formula  space group  case  theory  E_vac − E_CBM [eV]
M-type GdTaO4  C2/c  (010) slab, 11.0 Å slab  DFT (r2SCAN)  3.40